DFT results

crystal; space group; case; theory; remark; result
K2PtS2; Immm; -; LDA; doubtful; hole effective mass (harmonic mean over directions) 1.311 m0
In2PAs; P-4m2; -; r2SCAN; -; "hole effective mass (harmonic mean over directions) 0.102 m0; arithmetic mean of the Voigt and Reuss shear moduli 31.50 GPa; Young's modulus (Voigt–Reuss–Hill average) 80.98 GPa; C11 112.1 GPa; C12 27.61 GPa; C13 49.17 GPa"
LaYAl2O6; R-3; 2 + 2 superlattice; PBEsol; doubtful; hole effective mass (harmonic mean over directions) 1.043 m0
rhombohedral Al₂AsP; R3m; -; LDA; -; hole effective mass (harmonic mean over directions) 0.279 m0
ideal beta-cristobalite GeO2; Fd-3m; -; r2SCAN; doubtful; hole effective mass (harmonic mean over directions) 1.953 m0
tetragonal Sr₂SeS; P4/nmm; 2/2 superlattice; PBE; -; hole effective mass (harmonic mean over directions) 0.470 m0
BaPBr; Cc; -; PBEsol; doubtful: the gap is so narrow that the bands may be inverted; hole effective mass (harmonic mean over directions) 1.071 m0
monoclinic Sn₂Ge₂SSe₃; Pm; 2/2 superlattice; rev-vdW-DF2; -; hole effective mass (harmonic mean over directions) 0.299 m0
chalcopyrite copper aluminum diselenide; -; -; PBE; -; hole effective mass (harmonic mean over directions) 0.334 m0
trigonal Zn₂SeS; P3m1; 4/4 superlattice; GLLB-SC; -; hole effective mass (harmonic mean over directions) 0.427 m0
Al4P3As; Amm2; -; mBJ; -; hole effective mass (harmonic mean over directions) 0.370 m0
monoclinic CdMg₃Se₂S₂; Pm; 2/2 superlattice; TPSS; -; hole effective mass (harmonic mean over directions) 0.674 m0
Cs4LiAgBi2; Amm2; 2 + 2 superlattice; PBE; -; hole effective mass (harmonic mean over directions) 3.437 m0
trigonal YLuO₃; P3m1; 1/1 superlattice; PBE; -; "hole effective mass (harmonic mean over directions) 0.838 m0; arithmetic mean of the Voigt and Reuss shear moduli 40.56 GPa; Young's modulus (Voigt–Reuss–Hill average) 111.4 GPa; maximum zone-centre phonon frequency ω_max of the modelled cell 502.3 cm⁻¹; ν_H 0.373; polycrystalline longitudinal sound velocity 5.056 km s⁻¹"
orthorhombic InAlN₂; Pmc2₁; -; PBEsol; -; hole effective mass (harmonic mean over directions) 0.488 m0
hexagonal SnSiC₂; P6₃mc; -; PBE; -; hole effective mass (harmonic mean over directions) 0.470 m0